DFT results

At the r2SCAN+rVV10 level, Nb3BrCl7 (Cm) shows a bulk/shear modulus ratio of 1.74, a longitudinal wave speed cL of 3.69 km s⁻¹, a shear sound velocity of 2.11 km s⁻¹, an average acoustic velocity of 2.34 km s⁻¹, a Debye temp. of 245 K and a minimum lattice thermal conductivity of 0.54 W/(m K). According to r2SCAN meta-GGA, SrNi4C (#191) has a principal component of the electric field gradient at the carbon site of 0.28 ×10²¹ V/m² and a (Vxx − Vyy)/Vzz at the C site of 0.00. At the r2SCAN+rVV10 level, C15H10Br2O (#2) shows a ⟨V_Bader⟩(C) of 11.0 Å^3, a ⟨V_Bader⟩(H) of 5.9 Å^3, a ⟨V_Bader⟩(O) of 16.3 Å^3 and a ⟨V_Bader⟩(Br) of 36.4 Å^3. At the r2SCAN meta-GGA level, Ti2Co3 (#139) shows a R at λ = 450 nm of 53 %, a R at λ = 550 nm of 50 %, a R at λ = 633 nm of 50 % and a R at λ = 650 nm of 49 %.